[r2SCAN+rVV10] ordered AgAlTe₁.₅Se₀.₅ in #5: theoretical band gap = 1.63 eV
[r2SCAN0] ZrSnO4 in P2/c: theoretical band gap = 6.60 eV
[hybrid DFT (HSE06)] Ag₈Hg₃Sn₄TaSe₁₆ in #1: theoretical band gap = 0.39 eV
[r2SCANh] ZrSn₁₅O₃₂ in #69: theoretical band gap = 3.01 eV
[hybrid DFT (HSE06)] Na₆Si₂Se₇ in #15: theoretical band gap = 3.28 eV
[hybrid DFT (HSE06)] ZnZrNb₂O₈ in #13: theoretical band gap = 4.92 eV
[r2SCANh] ordered Ba₁.₈₇₅Sr₀.₁₂₅TeO₅ in #1: theoretical band gap = 4.29 eV
[DD-r2SCANH with spin-orbit coupling] RhSi₂O(PO₄)₃ in #150: theoretical band gap = 6.95 eV
[hybrid DFT (HSE06)] ZnO in F-43m: theoretical band gap = 2.38 eV; vs measured: band gap 3.27 eV (zinc blende)
[r2SCAN+rVV10] Cd₅In₂Se₈ in #119: theoretical band gap = 1.19 eV
[r2SCAN+rVV10] HgIn₂Te₂ in #11: theoretical band gap = 0.00 eV
[hybrid DFT (HSE06)] CuIn₃P₂S₂ in #115: theoretical band gap = 1.03 eV